DFT results

With PBE0@PBE, we obtain for a (010)-oriented surface of SiCO4 (Cc, monoclinic) (t_film = 11.7 Å) a computed energy gap of 6.02 eV.
Calculations on molybdomenite (PbSeO3) with HSE06@PBE yield a computed energy gap of 3.89 eV. When it is measured, the band gap is 3.17 eV.